Computed values

compound & space group & case & functional & remark & electron effective mass [m₀] \\
\hline
PbAu₂O₄ & I4₁/a & - & PBE & - & 1.22 \\
W3MoSe6Te2 & Pmm2 & +1.8% shear strain between [010] and [001] & PBE+D3(BJ) & - & 0.65 \\
ZnSnO₂ & P4mm & - & LDA & doubtful & 0.34 \\
WMoSe4 & - & sheet & PBEsol & doubtful & 0.50 \\
K₂PbSnIBr₅ & Pmmm & - & PBEsol & - & 0.13 \\
ferroelectric NaNO₂ & - & uniaxial strain ∥ [010]: +1% & PBEsol+D3 & - & 2.86 \\
Cd₃SeTe₂ & Cm & uniaxial strain ∥ [001]: +1% & PBE & - & 0.06 \\
PbI2 & - & sheet & PBE & - & 0.26 \\
H₂CdGeO₄ & Pm & biaxially strained by -3% in the (001) plane & r2SCAN & - & 0.28 \\
In₂ClI & P4/mmm & - & r2SCAN & - & 0.37 \\
GeSiO₄ & P2₁ & - & PBE+D3 & - & 0.62 \\
TiSi₂O₆ & C2 & - & PBE & doubtful & 5.09 \\
InGaAl₂O₆ & R3 & uniaxial strain ∥ [112̄0]: +1.5% & LDA & - & 0.31 \\
MgSb₂O₆ & P4̄2₁m & - & r2SCAN & - & 0.25 \\
HfSi₂GeO₈ & P1̄ & - & PBEsol & - & 0.47 \\
KNaH₂Te₂ & Pm & uniaxial strain ∥ [010]: +1.2% & PBE+D3 & - & 0.31 \\
alpha-Li₃N & - & biaxially strained by -0.5% in the (0001) plane & PBEsol & doubtful & 0.31 \\
NbF₅ & I4/m & - & r2SCAN & doubtful & 2.83 \\
ScGe₂SbS₅ & P3m1 & - & SCAN & doubtful & 0.84 \\
ScB₄Al₃N₈ & Pm & - & LDA & - & 1.32 \\
AlTaO4 & Pbcn & - & mBJ & doubtful & 1.06 \\
Y2ZrO5 & C2/c & - & PBEsol & - & 2.42 \\
Mn₂ZrTiO₆ & R3 & - & LAK & - & 2.58 \\
Hf₃Zr₂O₁₀ & R3̄m & +4.5% biaxial strain in (101̄0), no Poisson relaxation & PBEsol & - & 1.01 \\